Calculated properties

Compound & System & Method & Remark & Electric quadrupole coupling constant C_Q of the O-17 nucleus [MHz] \\
\hline
non-crystalline InGaZnO4 & O atom (bonded to 1 In, 1 Ga and 2 Zn; 3.40 Å from the defect) at an O vacancy (charge +2; the missing O was bonded to 3 In; nearest metals In at 2.1 Å, In at 2.2 Å, In at 2.2 Å, Zn at 3.0 Å and In at 3.2 Å) & LAK on r²SCAN geometries & such values missed their lab check; a learned potential made the glass & 2.30 \\